Formula, Case, Theory, Remark, Result
ZnTe, "zinc divacancy (V_Zn–V_Zn), most favourable atomic arrangement for each defect charge", DD-r²SCAN, the pair may not be bound; not checked against measurements, "relaxation volume for q = -3, E_F at the VBM -27.6 Å^3; charge-state -3 relaxation volume, Fermi level pinned to the conduction band edge -78.3 Å^3; lowest (most negative or least positive) strain derivative of the formation energy among defect orientations, (001) biaxial tension, charge state -3, Fermi level at the valence band maximum 71 meV/%; maximum dE_f/dε over defect orientations for biaxial tensile strain in the (001) plane, q = -3, E_F at the VBM 98 meV/%; dE_f/dε for uniaxial stress ∥ [110] (ε > 0 in tension, q = -3, E_F = E_VBM, min. over orientations) 26 meV/%; max ∂E_form/∂ε for [110] uniaxial stress, tension positive, maximum taken over orientations, charge state q = -3, ε_F = VBM 71 meV/%"
amorphous In-Zn oxide (In:Zn = 1:2), "O atom (neighbours Zn at 2.02 Å (which has 4 O), Zn at 2.06 Å (4 O), Zn at 2.08 Å (4 O), In at 2.13 Å (5 O); 2.32 Å from the defect) at an O vacancy (charge +2; the missing O was bonded to 3 In and 2 Zn; nearest metals Zn at 2.2 Å, In at 2.4 Å, In at 2.4 Å, Zn at 2.4 Å and In at 2.6 Å), 1 eV broadening, energy scale calibrated to ZnO's measured peak", r²SCAN with a full core hole, not checked against measurements; a learned potential made the glass, "O K-edge XAS peak cross-section (1st of 2 peaks) 1.28 Mb; σ_peak (O K-edge, 2nd of 2 peaks) 0.56 Mb"
the gas-phase abstraction Ir(acac)(CO)2 + O → Ir(CH3C(O)CHC(CH2)O)(CO)2 + OH, acac: acetylacetonate, transition-state theory with Eckart tunneling on PW6B95-D3(BJ)//ωB97X-D3(BJ), not checked against measurements, base-10 logarithm of the limiting high-pressure rate constant k_∞ in cm³ molecule⁻¹ s⁻¹ at 100 °C -13.2; base-10 logarithm of the limiting high-pressure rate constant k_∞ in cm³ molecule⁻¹ s⁻¹ at 200 °C -13.0; base-10 logarithm of the limiting high-pressure rate constant k_∞ in cm³ molecule⁻¹ s⁻¹ at 300 °C -12.8; base-10 logarithm of the limiting high-pressure rate constant k_∞ in cm³ molecule⁻¹ s⁻¹ at 400 °C -12.7
4H-SiC, "Mg–Si defect pair (Mg_Si–Si_C), h site of Si, k site of C, net magnetization 2 μB in the +2 charge state and 1 μB in the +1 charge state, +2 charge state in a metastable structure", HISS, it has rearranged away from the named sites; one charge is never the lowest (negative U), "ΔQ (+2/+1) 2.54 amu^½ Å; largest atom displacement on changing charge state, +2/+1 0.35 angstrom"
"hydroxylated monoclinic HfO2(-111), with 2.3 terminal OH and 2.3 bridging OH per nm², then modified (OH replaced by Cl: 3.1 per nm²)", "recoil ejection of HfCl from the surface, kick along the outward normal to the group HfCl as a whole with ligands that it shared with its neighbours, which has 6 Hf-O, 1 Hf-Cl and 1 Cl-Hf bonds to the surface and whose Hf lies 2.51 Å below the highest atom, 1.31 nm² cell at 0 K, one trajectory after a recoil of 24.47 eV, the departing fragment being the kicked atoms with any ligands that hung on them, less any that have broken away", r²SCAN molecular dynamics, -, greatest force pulling the departing fragment back 5.72 eV/Å; rise of the departing fragment at the peak restoring force 0.68 angstrom
Nb_6 cluster on monolayer WS2, "lowest-energy isomer identified, without surface reaction", rev-vdW-DF2, the same calculation in r2SCAN+rVV10 missed its lab check; the program warned about an electronic state, cluster binding energy per atom with respect to atoms in vacuum (> 0 if bound) 5.13 eV
α-cristobalite SiO2(101) with 4.9 single silanols per nm², "band of the bend of CH bonded to two C and Hf (the 6th highest in wavenumber of 6 such; 6 modes per cell) at the reacting site after the step O-H* + HfCp2Cl2 → O-Hf(C5H5)2Cl* + HCl, 1.6 nm² cell", r²SCAN+rVV10, such values missed their lab check in r2SCAN+rVV10; the product may have lower forms, intensity-weighted mean harmonic frequency 840 cm⁻¹; harmonic wavenumber after deuteration (H → D) 645 cm⁻¹
hydroxylated (0001) surface of hexagonal La2O3 with 10.0 OH groups per nm², "C atom (in C9H24N3Zr; bonded to 3 H and C; one of 3 alike) of the adsorbed product of the step O-H* + Zr(NEtMe)4 → O-Zr(NEtMe)3* + HNEtMe, coverage 0.83 × 10¹⁴ cm⁻²", r²SCAN ΔSCF on r²SCAN+rVV10 geometries, "not checked against measurements; one of several forms of this termination; the surface is metastable, as it has a lower form; the product may have lower forms; a little less sure, as it converged slowly", core-level C 1s binding-energy shift relative to C bonded to 3 H and C in gaseous Zr(NEtMe)4 -1.25 eV; final-state (screening) part of the C 1s shift (relative to C bonded to 3 H and C in gaseous Zr(NEtMe)4) -0.83 eV